{"compound": "monoclinic HfO2", "space_group": "P21/c", "system": "Ti on Hf's site next to Y on Hf's site, charge 0, spin 1/2, about C1 symmetry, nucleus: Hf with 7 O at 2.00 to 2.30 Å, 2.17 Å from the atom with the most spin", "method": "PBEsol on HSE06 geometries", "remark": "a lower, rearranged state exists; the isotropic part lacks core polarization", "isotropic hyperfine coupling constant of ¹⁷⁷Hf [MHz]": -13.7, "dipolar ¹⁷⁷Hf hyperfine coupling constant T (A∥ = a_iso + 2T) [MHz]": 0.82}
{"compound": "clean Rh(111)", "system": "ordered monolayer of the thiol C11H22S (R-SH → RS* + ½ H2, R = undec-10-enyl), Γ = 4.6 molecules nm⁻², 2/cell", "method": "r2SCAN+rVV10 on rev-vdW-DF2 geometries", "remark": "this kind of calculation missed its lab check; such changes were mostly too negative", "Φ_coated − Φ_uncoated [eV]": -1.35}
{"compound": "interstitial H in amorphous In-Ga oxide (In:Ga = 1:2)", "system": "180-atom sample no. 2", "method": "r2SCAN + transition-state theory", "remark": "a learned potential made the glass; the activation energy is too high, to judge by measurements", "log D (base 10, D in cm²/s) at 100 °C with E_F pinned at the CBM and trapping in the -1 charge state": -17.7, "log D (base 10, D in cm²/s) at 200 °C with E_F pinned at the CBM and trapping in the -1 charge state": -14.3, "log D (base 10, D in cm²/s) at 300 °C with E_F pinned at the CBM and trapping in the -1 charge state": -12.1, "log D (base 10, D in cm²/s) at 400 °C with E_F pinned at the CBM and trapping in the -1 charge state": -10.5}
{"compound": "clean Cu2O(111) slab", "system": "surface Cu atom (bonded to O; 0.9 Å below the adsorbate-free surface's top heavy atom; one of 4 alike) beside reacted GaMe3 (split into C2H6Ga (on O) and CH3O (with O from the slab, with no bond to the surface)), adsorption density 0.81 nm⁻²", "method": "r2SCAN+rVV10", "remark": "another termination may be more stable; the surface is metastable, as it has a lower form; includes a rearrangement of the slab; other products may be lower", "d_Cu-O [angstrom]": 1.86}
{"compound": "the reaction SiI2OCH(CH3)2* → SiIOCH(CH3)2* + I* on Si-terminated C49-TiSi2(021) (axes a < c < b)", "method": "rev-vdW-DF2", "remark": "this method missed its lab check; the saddle is mainly another motion than the bond's breaking", "E_TS − E_IS, with the adsorbed reactant as initial state [eV]": 0.00}
{"compound": "C", "space_group": "Fd-3m", "system": "interstitial H at the perfect 60° dislocation, Burgers vector 1/2⟨110⟩, line along ⟨110⟩, glide plane (111), core structure: glide set, with a 5/7 ring and its core atoms paired along the line, one defect per 10.1 Å of line", "method": "r²SCAN", "remark": "not checked against measurements", "+1/0 charge-state transition energy at the dislocation core, referenced to the bulk valence band edge [eV]": 0.21, "0/-1 charge-state transition energy at the dislocation core, referenced to the bulk valence band edge [eV]": 2.47, "(+1/0) transition level above the bulk valence band maximum for the defect in bulk material [eV]": 1.00, "(0/-1) transition level above the bulk valence band maximum for the defect in bulk material [eV]": 3.39}
{"compound": "FeCl2(10-14)", "system": "reaction Fe* + Cl* + HI(g) → FeI* + HCl(g) at a top Fe atom (originally bonded to 5 Cl), 1.50 nm² cell", "method": "r2SCAN+rVV10", "remark": "not checked against measurements", "reaction energy for uptake of the ligand [eV]": -0.06}
{"compound": "α-cristobalite SiO2(101) surface with 4.9 single silanols/nm²", "system": "etch step (*CH2)SiF3 + HF(g) + NH3(g) → *CH3 + NH3(g) + SiF4(g) (HF breaking the last Si-C back bond, with NH3 as the proton's relay), periodic slab with a lateral area of 1.63 nm²", "method": "r2SCAN+rVV10", "remark": "a proton is already shared or passed in the adsorbed state; the saddle covers only a later part of the step", "ZPE correction to the activation energy from the adsorbed state [eV]": -0.08}